formula  space group  functional  remark  formation energy referenced to the P3m1 phases of Ge2SbGaTe5 and Sn2SbGaTe5 [meV/atom]
SnGeSbGaTe5  P3m1  rev-vdW-DF2  doubtful: it includes the strain energy of another functional's geometry  3.252